Calculations on trigonal W₄S₃Se₅ (space group #156) (P3m1 order with 30% unlike pairs) with PBE+D3(BJ) yield a length of lattice vector a of 3.231 Å, a c of 25.06 Å, a volumetric mass density of 8.985 g/cm3 and a mean NN distance of 2.473 Å.
Calculations on cubic Al₂Pd (space group #225) with rev-vdW-DF2 (remark: without LO-TO splitting) yield a maximum zone-center phonon frequency (no LO-TO splitting) of 276 1/cm.